Pr3ScBi5 in P63/mcm was studied in r2SCAN, where its shear elastic modulus equals 27 GPa and its modulus of elasticity in tension equals 70 GPa.

TiBe2Si2 in P4/mmm, #123 was studied in r2SCAN, where its shear elastic modulus equals 22 GPa and its modulus of elasticity in tension equals 63 GPa.

Within r2SCAN, UPt2In7 in I4/mmm is found to have a shear elastic modulus of 44 GPa and a modulus of elasticity in tension of 114 GPa.

CsPt3Bi3 in P-3m1, #164 was studied in r²SCAN+rVV10, where its shear elastic modulus equals 19.8 GPa and its modulus of elasticity in tension equals 49.2 GPa.

Na2Ti2TeO8 in C2/m, #12 was studied in r²SCAN+rVV10, where its shear elastic modulus equals 21 GPa and its modulus of elasticity in tension equals 58 GPa.

La3GaBr3 in Pm-3m, #221 was studied in r²SCAN+rVV10, where its shear elastic modulus equals 26 GPa and its modulus of elasticity in tension equals 67 GPa.

Within r2SCAN, W4Ga in R-3m, #166 is found to have a shear elastic modulus of 118 GPa and a modulus of elasticity in tension of 308 GPa.

ThB2C in R-3m, #166 was studied in r2SCAN, where its shear elastic modulus equals 129 GPa and its modulus of elasticity in tension equals 314 GPa.

Within r²SCAN+rVV10, thallium metavanadate in Pbcm, #57 is found to have a shear elastic modulus of 10 GPa and a modulus of elasticity in tension of 27 GPa.

Within r²SCAN+rVV10, Ba2MgBi6 in Fm-3m, #225 is found to have a shear elastic modulus of 5 GPa and a modulus of elasticity in tension of 14 GPa.

Within r²SCAN+rVV10, vanadyl phosphate in P-1, #2 is found to have a shear elastic modulus of 46 GPa.

nickel digermanide in Fm-3m, #225 was studied in r2SCAN, where its shear elastic modulus equals 36 GPa and its modulus of elasticity in tension equals 99 GPa.